DFT results

formula  system  method  remark  ¹⁷O quadrupole coupling constant (C_Q) [MHz]
low-density amorphous InGaZnO4 (4.75 g/cm³)  O atom (bonded to 1 In, 1 Ga and 1 Zn; 3.60 Å from the defect) at an O vacancy holding one H (charge +1; as H on metal; the missing O was bonded to 2 In and 1 Zn; nearest metals In at 2.1 Å, Zn at 2.5 Å, In at 2.6 Å, Zn at 2.9 Å and Zn at 3.7 Å)  LAK on r2SCAN geometries  such values missed their lab check; a learned potential made the glass  5.36